Relaxed structures from a DFT study of a Ga vacancy near the interface of SiO2 on GaN(1-100)

They can include metastable forms and reference structures, such as a clean host or a free molecule. Learned potentials proposed many of the starting structures, and made any amorphous part.

A periodic cell (Ga79H4N80O70Si35, charge +4, net moment 1 μB), relaxed in HSE06:
268
Lattice="12.7344 0 0 0 10.3688 0 -0.7418 0.9081 25.2844" pbc="T T T"
Ga 10.419 2.771 0.193
Ga 1.864 2.976 0.257
N 10.837 4.638 0.328
N 1.433 4.799 0.545
Ga 1.438 8.118 0.516
N 10.519 9.746 0.465
N 1.669 9.995 0.454
N 4.576 4.898 0.62
Ga 10.937 7.87 0.587
Ga 7.734 8.071 0.619
N 7.697 4.654 0.672
Ga 4.552 8.132 0.749
N 4.66 10.086 0.73
Ga 4.684 2.966 0.819
N 7.713 10.058 0.809
Ga 7.69 2.768 0.962
Ga 12.465 5.345 1.338
Ga 9.303 5.403 1.505
N 12.554 7.328 1.525
Ga 2.994 0.311 1.583
N 2.996 2.297 1.616
Ga 6.169 5.512 1.621
Ga 2.999 5.572 1.569
N 9.339 7.336 1.596
N 6.171 7.448 1.646
Ga 9.312 0.268 1.693
N 12.576 1.675 1.705
N 9.43 2.194 1.722
N 2.928 7.48 1.663
Ga 6.155 0.288 1.765
N 6.132 2.229 1.843
N 12.641 0.594 1.894
N 12.508 4.834 3.326
Ga 3.011 2.936 3.439
N 9.339 4.827 3.39
N 2.986 4.867 3.4
Ga 12.54 7.564 3.376
Ga 9.337 7.988 3.431
N 2.98 10.049 3.447
Ga 9.352 2.905 3.5
N 6.158 4.854 3.463
Ga 6.166 8.032 3.496
Ga 2.968 8.073 3.471
N 6.163 9.987 3.549
N 9.364 9.969 3.49
Ga 6.162 2.91 3.614
Ga 12.524 3.006 3.815
Ga 4.606 0.296 4.445
N 4.534 2.249 4.428
N 7.796 2.228 4.435
N 10.939 2.234 4.448
N 1.405 2.271 4.403
Ga 10.875 5.443 4.38
Ga 1.441 5.455 4.378
Ga 4.572 5.497 4.404
Ga 7.749 5.473 4.399
N 1.372 7.433 4.401
N 4.546 7.443 4.406
N 7.772 7.417 4.403
N 10.953 7.414 4.377
Ga 7.717 0.273 4.459
Ga 1.722 0.419 4.603
Ga 10.623 0.379 4.622
N 1.371 4.839 6.196
N 4.562 4.835 6.219
N 7.767 4.823 6.218
N 10.939 4.83 6.201
N 1.373 10.006 6.241
N 4.552 10.011 6.247
Ga 1.402 2.909 6.345
Ga 4.566 2.885 6.281
Ga 7.763 2.874 6.291
Ga 1.379 8.039 6.287
Ga 7.757 8.04 6.271
Ga 10.959 8.024 6.275
Ga 4.56 8.052 6.275
N 7.766 9.999 6.259
N 10.959 9.988 6.264
Ga 10.916 2.899 6.368
Ga -0.197 0.287 7.223
Ga 3.01 0.269 7.249
Ga 6.153 0.271 7.192
N -0.206 2.234 7.162
N 2.977 2.218 7.16
N 6.164 2.226 7.152
N 9.342 2.215 7.201
Ga 2.983 5.477 7.176
Ga 6.167 5.46 7.174
Ga 9.335 5.461 7.194
Ga 12.522 5.473 7.189
N -0.194 7.42 7.199
N 2.962 7.425 7.192
N 6.154 7.411 7.159
N 9.367 7.409 7.153
Ga 9.313 0.264 7.251
Ga -0.219 2.864 9.047
Ga 2.979 2.862 9.026
Ga 6.167 2.862 9.021
N -0.219 4.815 8.989
N 2.959 4.815 8.971
N 6.172 4.812 8.985
N 9.355 4.806 9
Ga 6.145 8.032 9.035
Ga 9.372 8.026 9.032
N -0.2 9.988 9.004
N 2.964 9.983 9.019
N 6.148 9.985 8.984
N 9.353 9.982 9.022
Ga 9.333 2.86 9.084
Ga -0.173 8.039 9.108
Ga 2.963 8.037 9.101
N 1.379 2.192 9.867
N 4.576 2.196 9.878
N 10.934 2.215 9.95
Ga 1.376 5.474 9.94
Ga 4.567 5.456 9.908
N 7.764 7.372 9.866
Ga 7.727 10.638 9.925
N 7.735 2.223 9.962
Ga 7.762 5.42 9.969
Ga 10.93 5.431 9.986
N 4.557 7.404 9.985
N 10.958 7.384 9.959
Ga 1.385 10.596 9.989
Ga 4.566 10.606 9.96
Ga 10.95 10.625 9.961
N 1.404 7.416 10.082
Ga 1.381 2.878 11.674
Ga 4.56 2.85 11.705
N 1.361 4.837 11.723
N 4.563 4.805 11.687
Ga 7.772 8.038 11.678
N 4.537 9.959 11.749
N 7.721 9.982 11.695
N 10.951 9.958 11.747
Ga 10.943 2.857 11.822
N 7.782 4.779 11.798
N 10.908 4.802 11.808
Ga 10.963 8.009 11.816
N 1.387 9.935 11.782
Ga 7.707 2.84 11.857
Ga 4.576 8.027 11.888
Ga 1.42 8.02 12.079
N 2.953 2.225 12.529
N -0.16 2.148 12.616
N 6.25 7.331 12.618
Ga 9.326 10.585 12.633
N 6.091 2.137 12.737
N 9.337 2.149 12.654
Ga 2.985 5.413 12.677
Ga 6.146 5.38 12.682
N 9.321 7.42 12.656
Ga 6.136 10.546 12.712
Ga -0.201 10.55 12.736
Ga -0.212 5.373 12.777
Ga 9.336 5.442 12.828
Ga 2.965 10.62 12.756
N -0.239 7.322 12.921
N 3.097 7.365 13.115
H 9.366 2.428 13.637
Si 2.891 2.859 14.184
O 2.872 4.442 14.161
O 5.986 4.397 14.188
O 6.092 9.519 14.206
O 9.157 9.761 14.208
H 2.891 10.262 14.23
Si 0.036 2.757 14.263
O -0.193 4.334 14.256
Si 6.371 7.951 14.28
Si 9.214 8.169 14.279
O -0.221 9.599 14.284
Si 5.753 2.832 14.357
Si 12.151 8.066 14.548
O 9.422 4.973 14.571
O 1.505 2.286 14.782
O 4.267 2.346 14.825
O 5.207 7.048 14.937
Si 3.634 7.462 14.925
O 7.829 7.578 14.895
O 10.604 7.733 14.939
O 11.644 1.907 15.036
O 6.658 2.127 15.447
O 3.7 8.9 15.695
O 0.159 7.369 15.782
O 2.852 6.427 15.871
Si 9.326 4.666 16.149
O 7.87 4.106 16.532
Si 11.349 2.268 16.583
O 10.338 3.488 16.576
Si 7.263 2.662 16.844
O 8.242 1.432 17.125
O 0.007 2.729 17.243
O 9.617 5.851 17.197
Si 3.885 9.155 17.304
O 10.782 0.994 17.387
Si 0.087 7.562 17.407
Si 2.777 6.401 17.507
O 0.381 9.138 17.612
O 2.778 10.281 17.648
O 1.236 6.565 17.958
O 3.605 7.707 17.986
O 5.271 9.615 18.026
O 6.311 2.894 18.108
Si 9.361 1.003 18.157
O 3.42 5.094 18.202
O 11.467 7.251 18.209
Si 1.423 9.993 18.482
Si 10.1 6.488 18.586
O 9.055 9.931 18.734
Si 0.413 2.512 18.787
O 0.797 0.978 19.042
O 1.605 3.488 19.128
O 8.905 7.424 19.128
O 9.396 2.123 19.331
O 4.11 2.75 19.339
Si 3.087 3.985 19.34
Si 5.688 2.504 19.528
Si 5.626 9.805 19.618
O 11.919 2.92 19.739
O 1.816 9.059 19.718
Si 8.55 8.837 19.783
O 5.996 0.979 19.905
O 10.389 5.509 19.881
O 6.953 8.957 20.042
Si 10.591 2.323 20.391
O 4.338 9.455 20.562
O 6.287 3.391 20.769
O 3.164 4.572 20.847
O 3.22 7.146 20.834
Si 2.915 8.716 20.813
O 10.945 0.861 20.964
O 9.452 9.027 21.149
Si 9.721 4.983 21.247
O 8.124 5.256 21.171
O 5.458 5.848 21.238
O 10.05 3.41 21.471
Si 6.629 4.764 21.516
Si 3.849 5.853 21.485
O 12.086 8.879 21.736
Si 10.754 9.815 21.693
O 2.103 9.024 22.183
O 10.304 5.674 22.66
Si 0.604 9.173 22.748
O 3.471 5.819 23.096
O 0.353 10.765 23.074
O 6.63 4.69 23.174
O 10.534 10.277 23.25
O 8.184 11.125 23.598
O 2.708 1.061 23.66
O 5.494 0.94 23.812
O 8.248 6.636 23.922
Si 9.847 6.447 23.983
Si 9.715 0.944 24.088
O 5.622 6.899 24.146
O 0.52 8.324 24.141
Si 1.153 1.221 24.16
O 0.712 2.797 24.244
Si 6.861 5.895 24.196
Si 4.027 6.675 24.318
Si 4.059 1.429 24.408
O 10.269 2.444 24.353
O 10.493 7.838 24.354
H 7.108 8.795 24.394
Si 6.936 1.295 24.451
O 4.113 3.024 24.549
O 3.443 8.136 24.517
O 7.317 2.839 24.695
H 0.679 6.204 24.924

A periodic cell (Ga79H4N80O70Si35, charge +1), relaxed in HSE06:
268
Lattice="12.7344 0 0 0 10.3688 0 -0.7418 0.9081 25.2844" pbc="T T T"
Ga 10.514 2.789 0.296
Ga 1.8 2.966 0.348
N 10.87 4.675 0.383
N 10.659 9.829 0.538
N 1.675 10.019 0.461
N 1.408 4.808 0.599
N 4.574 4.876 0.635
Ga 10.927 7.993 0.641
Ga 1.381 8.151 0.577
N 7.708 4.63 0.699
Ga 7.756 8.065 0.679
Ga 4.673 2.931 0.839
Ga 4.543 8.116 0.782
N 4.646 10.067 0.776
N 7.697 10.032 0.871
Ga 7.701 2.724 0.984
Ga 12.471 5.453 1.44
N 12.582 1.9 1.501
Ga 2.976 0.292 1.636
N 12.588 0.798 1.649
N 2.994 2.284 1.644
Ga 9.316 5.396 1.55
Ga 6.174 5.485 1.648
Ga 2.988 5.556 1.597
N 9.339 7.312 1.638
N 12.548 7.418 1.615
Ga 9.383 0.194 1.688
N 9.42 2.17 1.722
N 6.16 7.418 1.673
N 2.916 7.466 1.672
Ga 6.155 0.268 1.811
N 6.123 2.214 1.867
N 12.508 4.81 3.339
N 2.964 4.833 3.422
N 9.355 4.78 3.419
Ga 9.386 2.831 3.518
Ga 2.966 2.879 3.481
N 6.155 4.824 3.486
Ga 6.16 8.024 3.517
Ga 9.35 7.991 3.458
Ga 12.529 8.016 3.456
Ga 2.945 8.065 3.489
N 2.91 10.027 3.481
N 9.415 9.952 3.522
Ga 6.157 2.873 3.632
N 6.151 9.975 3.598
Ga 12.519 2.972 3.764
Ga 1.265 0.193 4.401
Ga 7.795 0.236 4.445
Ga 4.522 0.265 4.446
N 1.365 2.187 4.384
N 4.523 2.224 4.443
N 7.795 2.199 4.442
N 10.971 2.152 4.423
Ga 7.766 5.44 4.394
Ga 1.385 5.474 4.352
Ga 4.553 5.467 4.4
Ga 10.917 5.454 4.36
N 1.361 7.415 4.425
N 4.536 7.413 4.417
N 7.766 7.385 4.417
N 10.956 7.392 4.406
Ga 11.066 10.523 4.412
N 1.365 4.791 6.182
N 4.559 4.807 6.229
N 7.764 4.793 6.227
N 10.941 4.78 6.192
Ga 1.389 2.833 6.271
Ga 7.768 2.839 6.275
Ga 10.924 2.822 6.291
Ga 4.556 2.853 6.272
Ga 1.375 8.026 6.283
Ga 4.549 8.028 6.267
Ga 7.759 8.016 6.262
Ga 10.956 8.013 6.269
N 1.375 9.978 6.25
N 4.545 9.979 6.259
N 7.763 9.969 6.266
N 10.952 9.963 6.264
Ga 2.96 5.439 7.148
N -0.209 2.192 7.162
N 2.966 2.197 7.157
N 6.162 2.202 7.154
N 9.347 2.191 7.193
Ga 6.165 5.435 7.155
Ga 9.352 5.423 7.165
Ga 12.52 5.426 7.159
N -0.196 7.375 7.213
N 2.959 7.388 7.205
N 6.149 7.385 7.164
N 9.363 7.372 7.162
Ga -0.203 10.6 7.195
Ga 2.964 10.609 7.18
Ga 6.152 10.61 7.158
Ga 9.353 10.601 7.175
Ga -0.221 2.834 9.004
Ga 2.968 2.837 8.99
Ga 6.166 2.84 8.995
Ga 9.339 2.833 9.043
N -0.219 4.789 8.99
N 2.955 4.794 8.969
N 6.17 4.793 8.986
N 9.355 4.782 8.996
Ga 6.143 8.016 9.012
Ga 9.369 8.013 9.003
N -0.202 9.961 9.011
N 2.961 9.969 8.999
N 6.146 9.967 8.976
N 9.351 9.969 8.998
Ga -0.177 8.012 9.079
Ga 2.96 8.023 9.073
N 1.374 2.174 9.864
N 4.572 2.183 9.869
N 10.934 2.196 9.944
Ga 4.561 5.439 9.882
Ga 7.766 5.404 9.942
Ga 1.373 5.453 9.918
N 7.763 7.356 9.862
Ga 4.557 10.59 9.919
Ga 7.734 10.62 9.884
Ga 10.944 10.603 9.926
N 7.737 2.208 9.953
Ga 10.93 5.41 9.96
N 4.554 7.388 9.982
N 10.953 7.363 9.956
Ga 1.385 10.576 9.955
N 1.404 7.396 10.085
Ga 1.378 2.865 11.649
Ga 4.557 2.84 11.676
N 1.362 4.827 11.718
N 4.561 4.797 11.678
Ga 7.772 8.03 11.653
N 10.948 9.947 11.733
N 4.535 9.953 11.731
N 7.72 9.974 11.675
Ga 7.711 2.828 11.823
Ga 10.942 2.843 11.79
N 7.785 4.77 11.793
N 10.907 4.79 11.803
Ga 10.959 7.999 11.787
N 1.388 9.926 11.77
Ga 4.576 8.018 11.858
Ga 1.416 8.007 12.036
N 2.952 2.22 12.519
N -0.163 2.14 12.613
N 9.337 2.14 12.641
N 6.251 7.325 12.611
N 9.319 7.415 12.649
Ga 9.324 10.575 12.601
N 6.092 2.132 12.727
Ga 2.986 5.405 12.661
Ga 6.147 5.371 12.657
Ga -0.202 10.54 12.703
Ga 6.135 10.539 12.676
Ga 2.965 10.61 12.728
Ga -0.213 5.363 12.756
Ga 9.339 5.435 12.813
N -0.241 7.316 12.911
N 3.102 7.36 13.109
H 9.364 2.413 13.624
Si 0.038 2.753 14.248
Si 2.893 2.854 14.165
O -0.187 4.331 14.249
O 2.88 4.438 14.154
O 5.985 4.398 14.177
O 6.096 9.523 14.188
O 9.157 9.762 14.19
H 2.896 10.271 14.208
Si 5.754 2.83 14.336
Si 6.373 7.954 14.26
Si 9.216 8.171 14.259
O -0.226 9.603 14.269
Si 12.149 8.069 14.522
O 9.447 5.021 14.581
O 1.508 2.288 14.777
O 4.27 2.344 14.816
O 5.212 7.062 14.941
Si 3.637 7.47 14.9
O 7.829 7.589 14.889
O 10.605 7.744 14.934
O 11.652 1.918 15.05
O 6.658 2.149 15.447
O 3.698 8.905 15.687
O 0.161 7.382 15.766
O 2.855 6.438 15.856
Si 9.345 4.703 16.154
O 7.884 4.138 16.512
Si 11.362 2.296 16.591
O 10.362 3.527 16.58
Si 7.268 2.701 16.833
O 8.258 1.485 17.129
O 9.615 5.869 17.233
O 0.023 2.743 17.253
Si 3.894 9.161 17.295
O 10.784 1.033 17.406
Si 0.095 7.583 17.386
Si 2.782 6.412 17.489
O 0.4 9.156 17.593
O 2.79 10.292 17.645
O 1.24 6.581 17.939
O 3.617 7.711 17.971
O 5.277 9.624 18.02
O 6.314 2.941 18.094
Si 9.364 1.068 18.184
O 3.42 5.103 18.181
O 11.475 7.285 18.19
Si 1.438 9.997 18.483
Si 10.11 6.536 18.61
Si 0.428 2.519 18.799
O 9.026 10.009 18.769
O 0.81 0.981 19.043
O 1.636 3.479 19.123
O 8.923 7.499 19.117
O 9.411 2.212 19.329
Si 3.102 4.017 19.348
O 4.144 2.799 19.366
Si 5.724 2.548 19.532
Si 5.624 9.837 19.616
O 11.943 2.944 19.746
O 1.834 9.044 19.699
Si 8.553 8.894 19.814
O 6.02 1.011 19.867
O 10.419 5.597 19.92
O 6.945 8.982 20.045
Si 10.602 2.377 20.413
O 4.321 9.524 20.547
O 6.353 3.418 20.756
O 3.147 4.638 20.834
Si 2.915 8.75 20.835
O 10.926 0.895 20.934
O 3.288 7.196 20.858
O 8.154 5.308 21.16
O 5.475 5.836 21.236
O 9.443 9.081 21.172
Si 9.755 5.061 21.298
O 10.092 3.485 21.471
Si 6.674 4.787 21.539
Si 3.873 5.881 21.515
O 12.065 8.942 21.761
Si 10.733 9.886 21.751
O 2.072 9.053 22.171
O 10.327 5.747 22.697
Si 0.583 9.229 22.784
O 3.479 5.825 23.105
O 0.366 10.828 23.067
O 6.687 4.698 23.172
O 10.528 10.382 23.265
O 2.721 1.029 23.672
O 8.183 11.116 23.676
O 5.469 11.203 23.848
O 8.266 6.628 23.951
Si 9.871 6.484 24.066
O 5.63 6.853 24.143
Si 9.715 0.964 24.24
Si 1.175 1.248 24.187
O 0.778 2.835 24.249
Si 6.89 5.878 24.243
O 0.52 8.384 24.165
O 10.138 2.55 24.292
Si 4.039 6.658 24.356
O 10.486 7.889 24.417
Si 6.906 1.234 24.508
Si 4.062 1.385 24.454
O 3.47 8.126 24.525
H 7.072 8.756 24.453
O 4.107 2.983 24.568
O 7.108 2.804 24.696
H 0.66 6.19 24.971
